Simulation summary

Calculations on the surface reaction C5H5* → cyclo[CCHCHCHCH]* + H* over Rh(211) with optB88-vdW//rev-vdW-DF2 (remark: the same calculation in rev-vdW-DF2 missed its lab check) yield an activation barrier from the adsorbed reactant of 0.91 eV.
Calculations on an O atom (bonded to 2 In, 1 Ga and 1 Zn; 3.09 Å from the defect) at an O vacancy holding one H (charge -1; as H on metal; the missing O was bonded to 2 In and 1 Zn; nearest metals Zn at 1.7 Å, In at 1.7 Å, In at 2.3 Å, Zn at 3.2 Å and In at 3.3 Å) in low-density a-InGaZnO4 model with ρ = 5.53 g·cm⁻³ with HSE06 on r2SCAN geometries (remark: such values missed their lab check; a learned potential made the glass; metals trap two of the electrons, and in HSE06 such forms are almost never as stable as charge +1) yield a quadrupole coupling C_Q of ¹⁷O of -3.37 MHz.
With ωB97X-D3(BJ), we obtain for gaseous Ni(CO)3(NCMe)⁻ (doublet, in loosely held pieces, anion of: (acetonitrile)tricarbonylnickel) a Hirshfeld charge on the Ni atom of -0.20 e and a Hirshfeld spin population on the Ni atom of 0.11.
With rev-vdW-DF2, we obtain for the reaction BCl3* → BCl2* + Cl* on W(110) (remark: not checked against measurements) a reaction energy (each species adsorbed separately) of -0.91 eV.
With DFT-r2SCAN, we obtain for F_O in amorphous In-Ga-Zn-O (In:Ga:Zn = 1:1:2) (O site with d(O–Zn) = 1.97 Å and d(O–In) = 2.12, 2.17, 2.30 Å in the defect-free cell, ε_F at CBM, μ = ½E(F2) and ½E(O2)) (remark: a learned potential made the glass; not checked against measurements; one site in one model; includes a lasting rearrangement of the glass) a formation energy (charge -1) of 0.00 eV.
Calculations on Se on the O site in alpha-quartz SiO2 (net magnetization 1 μB (q = -1), 0 μB (q = -2), metastable geometry for q = -2) with DFT-r2SCAN (remark: one charge is never the lowest (negative U); it has rearranged away from the named sites; one vibration describes it poorly; one charge would lose its carrier to a band; from an extrapolated curve; such values missed their lab check) yield a Huang Rhys factor (charge -2, from the geometry of charge -1) of 67.
Calculations on a Zn atom (bonded to 4 O at 1.92 to 1.99 Å) in a-In-Zn-O (cation ratio In:Zn = 1:3) (quenched, defect-free, sample ID 3) with r2SCAN with semicore states (remark: such values missed their lab check; a learned potential made the glass) yield a quadrupole coupling C_Q of ⁶⁷Zn of -15.2 MHz.
Calculations on Al–H bond scission of AlH* to Al* + H* over Ru(0001) with optB88-vdW//rev-vdW-DF2 (remark: the same calculation in rev-vdW-DF2 missed its lab check) yield an activation barrier from the adsorbed reactant of 0.04 eV.
With ωB97M-V/SMD//B3LYP-D4, we obtain for the SiON wet-etch step in which HF and H3O⁺ jointly cleave the Si-N bond of the model cluster Si(OSiH3)2(NH2)-NHSiH3 in water (with 3 extra waters treated explicitly, 1 mol L⁻¹ preassembled etchant, via an associative path other than the lowest path identified) (remark: this method missed its lab check; ωB97M-V's Si-N barriers are far below those from measured etch rates) a Gibbs energy barrier at 25 °C (largest rise from the reactants or any minimum reached first) of 50.4 kJ/mol.
Calculations on the DEA reaction of an isolated Rh(PH3) molecule yielding Rh⁻ and neutral PH3 with ωB97M-V//ωB97X-D3(BJ) (remark: not checked against measurements; an atom's spin-orbit lowering may be too small) yield a thermochemical threshold energy at 0 K of 0.90 eV.
Calculations on O adsorbed on free-standing monolayer 1T-ZrS2 with dielectric-dependent range-separated hybrid r2SCAN (remark: the same atoms are lower as another defect; such values missed their lab check) yield a transition level above valence band (+1/0) of 0.60 eV, a transition level below conduction band (+1/0) of 2.26 eV and a transition level relative to the vacuum level (+1/0) of -6.91 eV.
Calculations on the gas-phase reaction MoI → Mo + I with a collision-limit estimate on PBE0-D3(BJ) (remark: not checked against measurements) yield a log10 of an upper bound on the high-pressure rate constant in s⁻¹ (200 °C) of -13.4, a log10 of an upper bound on the high-pressure rate constant in s⁻¹ (300 °C) of -8.6 and a log10 of an upper bound on the high-pressure rate constant in s⁻¹ (400 °C) of -5.2.